compound  symmetry  system  method  result
MgCd7Se4Te4  Cm  middle pair  LDA  calculated gap between filled and empty levels 0.187 eV
Y2LaMg9  #166  substitutional K impurity at the La site, 1 in 4  HSE06  substitution energy 1.30 eV
lithium potassium sulfate  #173  substitutional N impurity at the O site (2-fold site), 1 in 24  mBEEF  calculated widest gap near the Fermi level 4.759 eV; calculated gap between filled and empty levels 0.000 eV
(11-20) SnTi2N surface  #194  7.8 Å film  HSE03  calculated band gap 0.00 eV